Task: estimate the r²SCAN result for Ta2BeB in P2_1/m.
Answer: density ρ 13.21 g cm⁻³, energy relative to competing phases -47 meV per atom, E_coh 7.07 eV/atom and N(EF) 0.34 per eV per atom

Task: estimate the r²SCAN result for La3YO6 in Ia-3.
Answer: density ρ 5.71 g cm⁻³, energy relative to competing phases 23 meV per atom and E_coh 7.00 eV/atom

Q: What does r²SCAN give for Sc4C in Pm-3m (no spin)?
A: The density ρ is 3.16 g cm⁻³, the E_coh is 4.92 eV/atom and the N(EF) is 1.61 per eV per atom.

Task: estimate the r²SCAN result for YMnGa in Pnma.
Answer: density ρ 5.76 g cm⁻³, energy relative to competing phases -1 meV per atom, E_coh 3.91 eV/atom and N(EF) 0.31 per eV per atom

Task: estimate the r²SCAN+rVV10 result for tetragonal perovskite lead titanate.
Answer: density ρ 7.96 g cm⁻³, energy relative to competing phases -40 meV per atom and E_coh 5.91 eV/atom
Experiment gives it a density of 7.9 g/cm³ (single crystal).

Q: What does r²SCAN+U give for Zn2Mo3O8 in P6_3mc?
A: The density ρ is 6.35 g cm⁻³ and the energy relative to competing phases is 94 meV per atom.

Q: What does r²SCAN+rVV10 give for YInTe3 in C2/m?
A: The density ρ is 5.41 g cm⁻³, the energy relative to competing phases is 71 meV per atom and the E_coh is 3.88 eV/atom.

Q: What does r²SCAN give for Hf2GaSb3 in P-4m2?
A: The density ρ is 9.91 g cm⁻³, the energy relative to competing phases is -18 meV per atom, the E_coh is 4.38 eV/atom and the N(EF) is 0.34 per eV per atom.

Q: What does r²SCAN+rVV10 give for cubic lanthanum oxide?
A: The density ρ is 5.93 g cm⁻³, the energy relative to competing phases is 23 meV per atom and the E_coh is 7.12 eV/atom.
Measurements on it find a density of 5.898 g/cm³ (cubic). Measurements on La2O3 (P-3m1) find a cohesive energy of 7.0141 eV per atom (0 K).

Task: estimate the r²SCAN result for Ba2NF in R-3m.
Answer: density ρ 5.56 g cm⁻³, energy relative to competing phases -4 meV per atom and E_coh 4.39 eV/atom

Task: estimate the r²SCAN result for ZrTi2N4 in Cmcm.
Answer: density ρ 5.56 g cm⁻³, energy relative to competing phases 12 meV per atom, E_coh 6.61 eV/atom and N(EF) 0.06 per eV per atom

Q: What does r²SCAN+rVV10 give for Nd2AgSe in Cmcm?
A: The density ρ is 7.38 g cm⁻³, the energy relative to competing phases is 12 meV per atom and the N(EF) is 0.58 per eV per atom.